Simulation summary

Formula  Symmetry  Case  Theory  Remark  Result
low-density amorphous InGaZnO₄ (5.53 g/cm³)  -  O atom (neighbours Ga at 1.83 Å (which has 4 O), Zn at 1.91 Å (4 O), In at 2.13 Å (5 O); 3.3 Å from the defect) at an O vacancy holding one H (charge -1; as H on metal; the missing O was bonded to 1 Ga and 2 Zn; nearest metals Ga at 1.6 Å, Zn at 2.4 Å, Zn at 2.8 Å, Zn at 3.3 Å and Ga at 3.3 Å)  r²SCAN ΔSCF  not checked against measurements; a learned potential made the glass; metals trap two of the electrons, and in HSE06 such forms are almost never as stable as charge +1; without the cell's charged background, about 0.2 eV higher per unit of positive charge  O 1s core-level binding energy shift relative to the O average in the defect-free film -0.51 eV
amorphous In-Ga-Zn-O (In:Ga:Zn = 5:1:6)  -  O atom (neighbours Zn at 1.94 Å (which has 4 O), Zn at 2.10 Å (5 O), In at 2.13 Å (4 O), In at 2.18 Å (5 O); 2.85 Å from the defect) at interstitial H (charge -1; as H on metal; nearest metals In at 1.9 Å, Zn at 1.9 Å, Zn at 3.0 Å, In at 3.1 Å and In at 3.3 Å)  HSE06 ΔSCF on r²SCAN geometries  not checked against measurements; a learned potential made the glass; usually not the lowest form at this charge; without the cell's charged background, about 0.2 eV higher per unit of positive charge  O 1s core-level binding energy shift relative to the O average in the defect-free film -0.38 eV
a-La₂O₃-coated a-SiO₂  -  O atom (bonded to 3 La at 2.29 to 2.63 Å; 2.4 Å into the amorphous La2O3 from the interface) in a stack  r²SCAN ΔSCF on HSE06 geometries  atoms' shifts narrowly missed their lab check; one small model of the interface  O 1s binding energy shift relative to the average inside the amorphous La₂O₃ 0.02 eV
SiO2 on Si(111)  -  O atom (bonded to 2 Si at 1.64 Å with an angle of 122°; 2.6 Å from the defect's centre; 2.6 Å into the amorphous SiO2 from the interface) at an O vacancy (charge 0; 2.2 Å into the amorphous SiO2 from the interface) in a stack  r²SCAN ΔSCF on HSE06 geometries  atoms' shifts narrowly missed their lab check; one small model of the interface  O 1s core-level shift (CLS) referenced to the same atom in the defect-free cell -0.38 eV
bare NiSi(010), in the setting Pnma, whose b is the shortest axis  -  O atom (bonded to 2 Si of the surface) of adsorbed atomic O, coverage 0.89 per nm²  RPBE ΔSCF on r²SCAN+rVV10 geometries  not checked against measurements; the thin slab distorts; the surface is metastable, as it has a lower form; a bond of the surface opens  EB(O 1s) + Φ(adsorbate-free surface) − EB(O 1s of O bonded to 2 H in gas-phase H₂O) -4.97 eV
amorphous In-Ga-Zn-O (In:Ga:Zn = 1:3:2)  -  O atom (of those within 4 Å) whose 1s level changes most at an O vacancy holding one H (charge +1)  LAK ΔSCF on r²SCAN geometries  not checked against measurements; a learned potential made the glass; without the cell's charged background, about 0.2 eV higher per unit of positive charge  mean O 1s core-level binding-energy shift over 17 sites (relative to the O mean in the defect-free film) 0.41 eV; lowest O 1s core-level shift among 17 sites, relative to the mean O 1s binding energy of the defect-free film -0.57 eV; O 1s chemical shift with respect to the average O 1s binding energy in the defect-free film, highest of 17 sites 1.15 eV; O 1s core-level shift (CLS) from the mean O 1s binding energy of the defect-free film, averaged over the 5 sites with 2 Ga and 1 Zn nearest neighbours 0.15 eV; average O 1s chemical shift for oxygen bonded to 3 Ga (3 sites, relative to the mean oxygen binding energy in the defect-free film) 0.67 eV
amorphous In-Ga-Zn-O (In:Ga:Zn = 1:3:6)  -  O atom (neighbours Ga at 1.79 Å (which has 4 O), Zn at 1.89 Å (4 O), Zn at 1.92 Å (3 O); 2.54 Å from the defect) at interstitial H (charge -1; as H on metal; nearest metals Zn at 1.7 Å, Zn at 1.7 Å, Ga at 2.6 Å, Zn at 2.7 Å and Ga at 3.0 Å)  HSE06 ΔSCF on r²SCAN geometries  not checked against measurements; a learned potential made the glass; usually not the lowest form at this charge; without the cell's charged background, about 0.2 eV higher per unit of positive charge  O 1s core-level binding energy shift relative to the O average in the defect-free film -0.20 eV
SiO₂ on the {0001} faces of 4H-SiC  -  O atom (bonded to 1 C at 1.48 Å and 1 Si at 1.69 Å with an angle of 120°; 5.1 Å from the defect's centre; 0.6 Å into the amorphous SiO2 from the interface at the C face (000-1) of 4H-SiC) at an O vacancy (charge 0; 1.7 Å into the amorphous SiO2 from the interface at the C face (000-1) of 4H-SiC) in a stack  PBEsol ΔSCF on HSE06 geometries  atoms' shifts narrowly missed their lab check; one small model of the interface  O 1s binding energy shift relative to the average inside the defect-free amorphous SiO₂ -0.53 eV; initial-state O 1s CLS vs. the mean line of the defect-free a-SiO₂ interior 0.72 eV; core-hole relaxation contribution to the O 1s chemical shift vs. the defect-free a-SiO₂ interior average -1.25 eV
bare Ir(111) surface  -  O atom (bonded to C, and to Ir of the surface) of intact adsorbed acetic acid, surface concentration Γ = 0.98 nm⁻²  r²SCAN ΔSCF on r²SCAN+rVV10 geometries  not checked against measurements  O 1s binding energy shift relative to O bonded to C in gas-phase AcOH (work function of the adsorbate-free surface added) -0.48 eV; O 1s initial-state shift vs. C-bound O in AcOH(g), adsorbate-free surface work function added 2.64 eV; core-hole screening part of the O 1s CLS relative to O bonded to C in an isolated AcOH molecule, with the pre-adsorption surface work function added to the binding energy -3.12 eV
Ru(0001) with 1 ML of H in fcc sites  -  O atom (in C4H9O; bonded to C, and to 3 Ru of the surface) of reacted butanal (turned into C4H9O (with H from the slab, on Ru)), surface concentration Γ = 0.99 nm⁻²  RPBE ΔSCF on r²SCAN+rVV10 geometries  not checked against measurements; other products may be lower  core-level O 1s binding-energy shift (relative to O bonded to C in gaseous butanal, after adding the adsorbate-free surface's work function) -2.04 eV
amorphous In-Ga-Zn-O (In:Ga:Zn = 1:1:4)  -  O atom (of a hydroxyl; neighbours Zn at 2.16 Å (which has 5 O), In at 2.20 Å (6 O), In at 2.26 Å (6 O); H at 0.977 Å; 0.98 Å from the defect) at interstitial H (charge +1; as a hydroxyl; nearest metals Zn at 2.5 Å, Zn at 2.5 Å, In at 2.6 Å, Zn at 2.7 Å and In at 2.7 Å)  LAK ΔSCF on r²SCAN geometries  a learned potential made the glass; includes a lasting rearrangement of the glass; without the cell's charged background, about 0.2 eV higher per unit of positive charge  O 1s core-level binding energy shift relative to the O average in the defect-free film 1.59 eV
amorphous HfO₂ sandwiched between TiN(001) electrodes  -  O atom (bonded to 1 Al at 1.84 Å and 2 Hf at 2.01 to 2.15 Å; bonded to the added Al; 4.4 Å into the amorphous HfO2 from the electrode's outer plane) at Al on N's site (2.6 Å into the amorphous HfO2 from the electrode's outer plane) in a stack  PBEsol ΔSCF on r²SCAN geometries  atoms' shifts narrowly missed their lab check; one small model of the interface; the stack has a lower, rebuilt form; includes a wider rearrangement of the stack; atoms move off their sites; the shift's zero is unsure by a few tenths of an eV  O 1s binding energy shift with respect to the average in defect-free amorphous HfO₂ at 3–5.5 Å from the metal 0.55 eV; O 1s binding energy shift due to initial-state effects, taking as reference the mean line 3 to 5.5 Å from the metal in the defect-free amorphous HfO₂ layer 0.26 eV; final-state (screening) contribution to the O 1s binding-energy shift with respect to the mean peak position 3–5.5 Å from the metal in amorphous HfO₂ without the defect 0.29 eV
alpha-quartz SiO2  P3221  vanadium (V, which isn't a vacancy) on Si's site, charge +1, atom: O with 1 Si at 1.68 Å and 1 V at 1.70 Å, 1.7 Å from the defect  HSE06 ΔSCF on r²SCAN geometries  such values missed their lab check  ΔEB(O 1s) relative to the perfect crystal 1.10 eV
α-Al₂O₃  -  germanium–vacancy defect pair (Ge(Al)–V(O)), charge -1, atom: O with 3 Al at 1.78 to 1.89 Å and 1 Ge at 2.14 Å, 2.1 Å from the defect  r²SCAN ΔSCF  such values missed their lab check  ΔEB(O 1s) relative to the perfect crystal -1.53 eV; initial-state O 1s binding-energy shift with respect to the pristine crystal -1.05 eV; final-state contribution to the O 1s core-level shift relative to the perfect crystal -0.48 eV
amorphous In-Ga-Zn-O (In:Ga:Zn = 2:1:1)  -  O atom (of a hydroxyl; neighbours Zn at 1.98 Å (which has 5 O), In at 2.06 Å (5 O); H at 0.985 Å; 0.98 Å from the defect) at interstitial H (charge +1; as a hydroxyl; nearest metals Zn at 2.5 Å, In at 2.5 Å, In at 2.6 Å, Ga at 2.7 Å and In at 3.1 Å)  r²SCAN ΔSCF  a learned potential made the glass; without the cell's charged background, about 0.2 eV higher per unit of positive charge  O 1s core-level binding energy shift relative to the O average in the defect-free film 0.95 eV
HfO2/SiO2 on Si(001) (model 2)  -  O atom (bonded to 1 Si at 1.63 Å and 2 Hf at 2.19 to 2.21 Å; 0.1 Å into the amorphous HfO2 from the SiO2/HfO2 interface nearest the channel's upper face) in a stack  r²SCAN ΔSCF on HSE06 geometries  atoms' shifts narrowly missed their lab check; one small model of the interface; includes this model's interface dipole  O 1s XPS chemical shift referenced to the mean line in the interior of the amorphous SiO₂ above the channel -0.50 eV
amorphous indium gallium oxide with an atomic In:Ga ratio of 2:1  -  O atom (neighbours Ga at 1.91 Å (which has 4 O), In at 2.15 Å (4 O), In at 2.23 Å (6 O), In at 2.30 Å (5 O); 2.61 Å from the defect) at an O vacancy holding one H (charge -1; as H on metal; the missing O was bonded to 3 In and 1 Ga; nearest metals In at 1.7 Å, Ga at 2.2 Å, In at 2.2 Å, Ga at 2.5 Å and Ga at 3.5 Å)  r²SCAN ΔSCF  not checked against measurements; a learned potential made the glass; metals trap two of the electrons, and in HSE06 such forms are almost never as stable as charge +1; without the cell's charged background, about 0.2 eV higher per unit of positive charge  O 1s core-level binding energy shift relative to the O average in the defect-free film 0.20 eV
baddeleyite-type HfO₂  -  selenium replacing oxygen, charge 0, on the O site with 3 Hf at 2.04 to 2.14 Å, atom: O with 4 Hf at 2.06 to 2.26 Å, 4.3 Å from the defect  r²SCAN ΔSCF  such values missed their lab check  oxygen 1s core-electron binding energy minus its value at the same site in the defect-free lattice 0.34 eV; ΔEB(O 1s) relative to the perfect-crystal O site average 0.58 eV; initial-state contribution to the O 1s core-level shift relative to the same site in the perfect crystal 0.30 eV; final-state term of the O 1s CLS (referenced to the equivalent site in the defect-free bulk) 0.04 eV
a-Al₂O₃/bixbyite In₂O₃(001)  -  O atom (bonded to 4 In at 2.15 to 2.22 Å; 4.2 Å from the defect's centre; 2.7 Å into the bixbyite In2O3 from the interface) at an O vacancy with added 2 F (charge 0; 0.8 Å into the amorphous Al2O3 from the interface) in a stack  PBEsol ΔSCF on HSE06 geometries  atoms' shifts narrowly missed their lab check; one small model of the interface; includes a wider rearrangement of the stack  O 1s core-level shift (CLS) referenced to the same atom in the defect-free cell 0.39 eV; O 1s ΔBE, initial-state part (with defect minus without, same atom) 0.39 eV; final-state component of the O 1s CLS vs. the same atom in the defect-free cell 0.00 eV
wurtzite ZnO  -  silver–zinc defect pair (Ag(Zn)–Znᵢ), charge +1, atom: O with 4 Zn at 1.94 to 2.31 Å and 1 Ag at 2.12 Å, 2.1 Å from the defect  HSE06 ΔSCF on r²SCAN geometries  such values missed their lab check  ΔEB(O 1s) relative to the perfect crystal -0.14 eV
Mo(110)/monoclinic HfO₂(010)/Mo(110) with an excess of 5.6 O atoms nm⁻²  -  O atom (bonded to 4 Hf at 2.12 to 2.31 Å; 4.3 Å into the monoclinic HfO2(010) from the electrode's outer plane) in a stack  LAK ΔSCF on r²SCAN geometries  atoms' shifts narrowly missed their lab check; one small model of the interface; the shift's zero is unsure by a few tenths of an eV  ΔBE(O 1s) vs. the mean in monoclinic HfO₂(010) at 3–5.5 Å from the metal 0.31 eV
α-quartz GeO₂  No. 152  vacancy–hydrogen defect pair (V(O)–Hᵢ), charge +1, atom: O with 1 H at 1.01 Å and 2 Ge at 1.87 to 1.95 Å, 1.0 Å from the defect  r²SCAN ΔSCF  such values missed their lab check  ΔEB(O 1s) relative to the perfect crystal 2.55 eV; initial-state O 1s binding-energy shift with respect to the pristine crystal 2.43 eV; final-state contribution to the O 1s core-level shift relative to the perfect crystal 0.12 eV
monoclinic ZrO2  P21/c  Cl on O's site next to interstitial H, charge 0, on the O site with 3 Zr at 2.05 to 2.16 Å, atom: O with 4 Zr at 2.05 to 2.29 Å, 4.2 Å from the defect  HSE06 ΔSCF on r²SCAN geometries  such values missed their lab check  oxygen 1s core-electron binding energy minus its value at the same site in the defect-free lattice 0.32 eV; ΔEB(O 1s) relative to the perfect-crystal O site average 0.57 eV
a-Hf₀.₅Zr₀.₅O₂-coated a-SiO₂  -  O atom (bonded to 2 Zr at 1.97 to 2.13 Å and 1 Hf at 2.11 Å; 5.7 Å into the amorphous Hf0.5Zr0.5O2 from the interface) in a stack  HSE06 ΔSCF  atoms' shifts narrowly missed their lab check; one small model of the interface  O 1s binding energy shift relative to the average inside the amorphous Hf₀.₅Zr₀.₅O₂ 0.36 eV
clean β-Ga₂O₃(010) surface  -  O atom (in C5H7O2; bonded to C, and to Ga of the surface; one of 2 alike) of reacted acetylacetone (enol) (split into C5H7O2 (on Ga) and H (on O)), surface concentration Γ = 0.73 nm⁻²  PBEsol ΔSCF on r²SCAN+rVV10 geometries  not checked against measurements; the surface is metastable, as it has a lower form; other products may be lower  chemical shift ΔEb of the O 1s photoelectron line against C-bonded O in acetylacetone vapour 1.00 eV
amorphous gallium zinc oxide with an atomic Ga:Zn ratio of 1:5  -  O atom (neighbours Ga at 1.84 Å (which has 4 O), Zn at 1.90 Å (3 O), Zn at 1.93 Å (4 O); 2.49 Å from the defect) at an O vacancy holding one H (charge +1; as H on metal; the missing O was bonded to 1 Ga and 3 Zn; nearest metals Zn at 1.5 Å, Zn at 2.1 Å, Zn at 2.1 Å, Ga at 2.4 Å and Zn at 3.4 Å)  LAK ΔSCF on r²SCAN geometries  not checked against measurements; a learned potential made the glass; without the cell's charged background, about 0.2 eV higher per unit of positive charge  O 1s core-level binding energy shift relative to the O average in the defect-free film 0.13 eV
amorphous In-Ga-Zn-O (In:Ga:Zn = 2:2:1)  -  O atom (neighbours Ga at 1.86 Å (which has 4 O), Ga at 1.90 Å (5 O), In at 2.14 Å (6 O)), quenched sample no. 6, free of defects  LAK ΔSCF on r²SCAN geometries  not checked against measurements; a learned potential made the glass  O 1s core-level binding energy shift relative to the O average in the defect-free film 0.16 eV
SiO2 on the polar faces of GaN  -  O atom (bonded to 2 Si at 1.61 to 1.63 Å with an angle of 148°; 1.3 Å into the amorphous SiO2 from the interface at the N face (000-1) of GaN) in a stack  HSE06 ΔSCF  atoms' shifts narrowly missed their lab check; one small model of the interface  O 1s binding energy shift relative to the average inside the amorphous SiO₂ -0.28 eV
a-HfO₂-coated a-InGaZn₄O₇  -  O atom (bonded to 1 In at 2.08 Å and 2 Hf at 2.08 to 2.21 Å; 1.0 Å into the amorphous HfO2 from the interface) in a stack  HSE06 ΔSCF  atoms' shifts narrowly missed their lab check; one small model of the interface; includes this model's interface dipole  O 1s binding energy shift relative to the average inside the amorphous InGaZn₄O₇ -0.84 eV
a-HfO₂-coated a-Al₂O₃  -  O atom (bonded to 3 Al at 1.79 to 2.19 Å and 1 Hf at 2.34 Å; 2.4 Å from the defect's centre; 1.5 Å into the amorphous Al2O3 from the interface) at an O vacancy (charge +2; 0.3 Å into the amorphous Al2O3 from the interface) in a stack  r²SCAN ΔSCF on HSE06 geometries  atoms' shifts narrowly missed their lab check; one small model of the interface; includes a wider rearrangement of the stack; atoms move off their sites; the defect has rebonded away from its first site  O 1s core-level shift (CLS) referenced to the same atom in the defect-free cell 0.60 eV
a-Al₂O₃-coated a-InGaZnO₄  -  O atom (bonded to 3 Al at 1.79 to 1.82 Å; 4.4 Å from the defect's centre; 0.8 Å into the amorphous Al2O3 from the interface) at an O vacancy (charge 0; 5.1 Å into the amorphous Al2O3 from the interface) in a stack  PBEsol ΔSCF on HSE06 geometries  atoms' shifts narrowly missed their lab check; one small model of the interface  O 1s core-level shift (CLS) referenced to the same atom in the defect-free cell -0.12 eV; O 1s ΔBE, initial-state part (with defect minus without, same atom) -0.10 eV; final-state component of the O 1s CLS vs. the same atom in the defect-free cell -0.02 eV
amorphous HfO2 on monolayer MoS2  -  O atom (bonded to 5 Hf at 2.13 to 2.79 Å; 2.3 Å from the defect's centre; 6.1 Å into the amorphous HfO2 from the interface) at an O vacancy (charge +2; 6.1 Å into the amorphous HfO2 from the interface) in a stack  PBEsol ΔSCF on HSE06+D3(BJ) geometries  atoms' shifts narrowly missed their lab check; one small model of the interface; includes a wider rearrangement of the stack  O 1s binding energy shift relative to the average inside the defect-free amorphous HfO₂ 0.41 eV; initial-state O 1s CLS vs. the mean line of the defect-free a-HfO₂ interior 0.58 eV; core-hole relaxation contribution to the O 1s chemical shift vs. the defect-free a-HfO₂ interior average -0.17 eV